Computed values

Within PBEsol on r²SCAN+rVV10 geometries, anatase-type TiO2 with Ti-site co-doping by 1 In and 1 V per 16 formula units (lowest-energy config. found, stress σ = 0, s.g. P1, ideal anatase axes a ≤ b) (remark: not checked against measurements) is found to have an avg. In Born effective charge (BEC, aa component) of 3.84 e, a mean Born charge of indium in the b direction of 3.72 e, a mean Z*cc(In) of 3.95 e, an avg. O Born effective charge (BEC, aa component) of -3.13 e, a mean Born charge of oxygen in the b direction of -3.05 e and a mean Z*cc(O) of -2.76 e.